At the DFT-r2SCAN level, the (110) surface of HfTiTe4 in Imma (11.0 Å film) shows an electron affinity of 5.13 eV.
According to HSE06+D3, a free-standing 2D crystal of Pt2 S2 Se4 Sn1 in C2/m, No. 12 (2 ML) has an electron affinity of 4.47 eV.
According to r2SCAN+rVV10, the (010) surface of NaCdAs in Pnma (8.9 Å film) has an electron affinity of 3.60 eV.
According to HISS+SOC, the (11-20) surface of RbBS2 in R-3c (7.9 Å film) has an electron affinity of 0.70 eV.
At the DFT-r2SCAN level, Ga1 La1 O4 Sr1(100) in I4mm, No. 107 (7.7 Å thin film) shows an electron affinity of 1.47 eV.
According to PBEsol+D3(BJ), Be1 Hg1 S2(110) in I-42d, No. 122 (7.7 Å thin film) has an electron affinity of 4.05 eV.
According to r2SCAN+D3(BJ), the (11-20) surface of MgCd4S3Se2 in R3m (8.3 Å film) has an electron affinity of 3.99 eV.
According to PBEsol+D3, a free-standing 2D crystal of S2 Sb2 Te1 in R-3m, No. 166 (1-layer) has an electron affinity of 4.82 eV.
According to rVV10+SOC, a free-standing 2D crystal of F2 Np1 O2 in R-3m, No. 166 (1-layer) has an electron affinity of 7.43 eV.
At the DFT-HSE06 level, F6 Sr1 Te1(100) in C2/m, No. 12 (8.9 Å thin film) shows an electron affinity of 1.94 eV.
According to vdW-DF-cx, the (010) surface of La3NPBi in P21/m (8.6 Å film) has an electron affinity of 2.03 eV.
According to r2SCAN+D4, Hg1 O2 Zn1(11-20) in R-3m, No. 166 (9.6 Å thin film) has an electron affinity of 4.22 eV.